Q: What does v2-sregTM give for Ag6Cu (I4/mmm)?
A: The density of states within about 0.4 eV of the Fermi level is 0.273 states/eV per atom.

Task: estimate the HSE06 result for aluminium vanadate (110) (Cmcm, no. 63) (9.1-Å-thick slab).
Answer: mean distance to the nearest neighbour 1.691 Å, distance between the film's outermost nuclei 6.663 Å and shortest distance between two atoms 1.632 Å

Q: What does r2SCAN give for Ca4AlGa3O10 (C2) (remark: doubtful)?
A: The hole mass (harmonic mean over directions) is 1.327 m_e.

Task: estimate the PBEsol result for Sb_Sn in antiperovskite Co3SnC (1 of 7 replaced).
Answer: spin polarisation near the Fermi level -10.76 %, net spin moment of the cell 10.26 μB and largest spin moment on one atom 0.496 μB

Task: estimate the BEEF-vdW result for neutral V_Rh in RhCu4 (I4/m, no. 87) (supercell size: 30 atoms, chemical potential limit: Rh-rich) (remark: doubtful: it includes the strain energy of another functional's geometry).
Answer: formation energy 0.35 eV

Task: estimate the PET-OMat-S (machine-learned potential) result for Hg2Mg7ZnSe2Te8 (Cm, no. 8).
Answer: volume 32.9 Å³ per atom

Task: estimate the PBEsol result for Al_Co in CoPdCuSn (P3m1, no. 156) (1 of 9 replaced).
Answer: density of states within about 0.4 eV of the Fermi level 0.869 states/eV per atom

Task: estimate the r2SCAN result for neutral vanadium on the niobium site (next to 4 Mo and 4 Nb) in Nb2VMo (F-43m, no. 216) (32-atom host supercell).
Answer: density of states within about 0.4 eV of the Fermi level 1.187 states/eV per atom